Simulation summary

Q: What does r2SCAN+rVV10 give for Br2Cl2CoLi2 (space group Cmmm, No. 65)?
A: The V/N is 20 A^3/atom.

Q: What does DFT-PBE give for EuAlF5 (space group C2/c)?
A: The V/N is 15 A^3/atom.